With AM05, we obtain for C1 Ge4 Si3 [P3m1, trigonal] a density of states within about 0.4 eV of the Fermi level of 0.109 states/eV per atom.

With rev-vdW-DF2, we obtain for Mo at the W position (Mo_{W}) in Nb1 S2 Se2 W1 [P3m1, trigonal] (1 out of 4) a density of states within about 0.4 eV of the Fermi level of 0.388 states/eV per atom.

Calculations on Ti at the Ca position (Ti_{Ca}) in Ca1 Pd5 [P6/mmm, hexagonal] (doped at 1 in 6, biaxially strained by +1.6% in the (0001) plane) with GGA-PBEsol yield a density of states within about 0.4 eV of the Fermi level of 0.883 states/eV per atom.

With DFT-LDA, we obtain for tantalum phosphide (TaP) [P-6m2, hexagonal] (-1.2% biaxial strain in the (0001) plane) a density of states within about 0.4 eV of the Fermi level of 0.181 states/eV per atom.

With GGA-PBEsol, we obtain for Se at the Bi position (Se_{Bi}) in Bi1 Ca1 Cd1 F1 [P4/nmm, tetragonal] (1 out of 8) a density of states within about 0.4 eV of the Fermi level of 0.131 states/eV per atom.

With GGA-PBEsol, we obtain for N substituting for B in RuB2 [Pmmn] (1 in 16) a density of states within about 0.4 eV of the Fermi level of 0.266 states/eV per atom.

With r²SCAN, we obtain for Si at the As position (Si_{As}) in ordered In0.5Al0.5As0.5Sb0.5 [R3m, rhombohedral] (25% Si doping) a density of states within about 0.4 eV of the Fermi level of 0.434 states/eV per atom.

With GGA-PBEsol, we obtain for C5 Hf4 N1 Zr2 [Pm, monoclinic] a density of states within about 0.4 eV of the Fermi level of 0.162 states/eV per atom and an energy of mixing from Hf2ZrN3 and Hf2ZrC3 in the P2/m structure of -35.09 meV/atom.

Calculations on Sb at the Sn position (Sb_{Sn}) in Na6 Sn2 Zn1 [C2/m, monoclinic] (12.5% Sb doping) with GGA-PBE yield a density of states within about 0.4 eV of the Fermi level of 0.188 states/eV per atom.

Calculations on α-hafnium with vdW-DF-cx yield a density of states within about 0.4 eV of the Fermi level of 0.874 states/eV per atom.

With PBE+D3, we obtain for Bi1 In2 Sb1 [P4mm, tetragonal] a density of states within about 0.4 eV of the Fermi level of 0.347 states/eV per atom.

With r²SCAN, we obtain for Hf1 Pt1 Si2 [Pmn21, orthorhombic] a density of states within about 0.4 eV of the Fermi level of 0.320 states/eV per atom.

Calculations on As at the S position (As_{S}) (site 4 of 4) in Mo3 S8 Ta1 [P-6m2, hexagonal] (1 out of 24) with GGA-PBE yield a density of states within about 0.4 eV of the Fermi level of 0.264 states/eV per atom.

With DFT-LDA, we obtain for Bi at the Si position (Bi_{Si}) (site 2 of 2) in palladium silicide (Pd2Si) [P31m, trigonal] (1 out of 9) a density of states within about 0.4 eV of the Fermi level of 0.194 states/eV per atom.

Calculations on Co1 Mo1 Ni3 Si7 [R3m, rhombohedral] with GGA-PBEsol (remark: doubtful: it relaxed to a cell whose proportions differ from the given one's by over 8%) yield a density of states within about 0.4 eV of the Fermi level of 0.437 states/eV per atom.

Calculations on Pb at the In position (Pb_{In}) in ordered In0.5Al0.5P0.5Sb0.5 [P3m1, trigonal] (1 out of 9) with DFT-LDA yield a density of states within about 0.4 eV of the Fermi level of 0.182 states/eV per atom.